Task: estimate the PBE0-D3(BJ) result for gaseous GeCl2(NH2Me).
Answer: total dipole moment 5.84 D, orbital energy of the HOMO -7.09 eV, computed HOMO–LUMO gap 6.15 eV, zero point energy 184.1 kJ mol⁻¹, S°(298 K) 384 J/(mol K) and wavenumber of the strongest IR-active mode in the harmonic approximation 335 cm⁻¹

Q: What does r2SCAN on HSE06 geometries give for the Vac_Ga defect in monoclinic Ga2O3 (charge -1, spin 1, on the Ga site with 4 O at a mean 1.84 Å, about C2h symmetry, nucleus: Ga with 6 O at 1.97 to 2.03 Å, part of the defect, 3.72 Å from the atom with the most spin)?
A: The ⁶⁹Ga quadrupole coupling constant is 19.3 MHz and the local spin population from Voronoi analysis is -0.001 electrons.

Task: estimate the transition-state theory on CCSD(T)//PBE0-D3(BJ) with Lindemann falloff result for the gas-phase reaction Al(C2H5)2(CH3O) → AlH(C2H5)(CH3O) + C2H4 (remark: the same calculation in ωB97M-V missed its lab check on main-group rates).
Answer: log10 of the rate coefficient in s⁻¹ at 300 °C with N2 as bath gas at 100 Pa -1.6

Task: estimate the PBEsol ΔSCF on r2SCAN+rVV10 geometries result for a C atom (bonded to H, 2 C and Hf; one of 5 alike) of intact adsorbed HfCp(NMe2)3 on adsorbate-free Mo (110) facet (surface coverage 0.89 nm⁻²) (remark: not checked against measurements; the hole is probably overscreened in this small cell; a charge-transfer final state, so the main line may lie higher).
Answer: core-level C 1s binding-energy shift (relative to C bonded to H, 2 C and Hf in gaseous HfCp(NMe2)3, after adding the adsorbate-free surface's work function) 0.05 eV